Computed values

ωB97X-D3(BJ) predicts that gaseous CHF2Br (name: bromodifluoromethane) has a C-H distance of 1.089 Å, a C-F distance (center to ligand) of 1.341 Å, a C-Br distance of 1.929 Å, a Br-C-F angle of 110 degrees, a Br-C-H angle of 109 degrees and a F-C-F angle of 108 degrees.

ωB97X-D3(BJ) predicts that the pre-reaction complex for the gas-phase abstraction reaction Ga(CH3)3 + OH → Ga(CH2)(CH3)2 + H2O (doublet spin state) has a C-H distance (bond that the reaction breaks) of 1.09 Å, a C-H Mayer bond order (bond that the reaction breaks) of 0.96, a O-H distance (bond that the reaction forms) of 3.02 Å and a O-H Mayer bond order (bond that the reaction forms) of 0.00.

ωB97X-D3(BJ) predicts that the gas-phase abstraction Pt(MeCp)(CH3)3 + NH2 → Pt(MeCp)(CH2)(CH3)2 + NH3 has a C-H distance (reacting bond in the first reactant) of 1.10 Å, a C-H Mayer bond order (reacting bond in the first reactant) of 0.96, a Hirshfeld charge on the Pt in the first reactant of 0.49 e and a Hirshfeld charge on the C at the reaction site in the first reactant of -0.22 e.

ωB97X-D3(BJ) predicts that the product complex of the gas-phase reaction Si(CH3)3(OCH3) + Si(O)(OSiH3)3 → Si(CH2)(CH3)2(OCH3) + Si(OH)(OSiH3)3 (doublet; second reactant: a molecular model of a non-bridging oxygen, which is an Si-O radical; surface modeled: silica) has a C-H distance (bond that the reaction breaks) of 3.81 Å, a C-H Mayer bond order (bond that the reaction breaks) of 0.00, a O-H distance (bond that the reaction forms) of 0.98 Å and a O-H Mayer bond order (bond that the reaction forms) of 0.90.